TlCuTe (Pnma, orthorhombic); r2SCAN+rVV10 (remark: without LO-TO splitting); maximum zone-center phonon frequency (no LO-TO splitting): 146 cm-1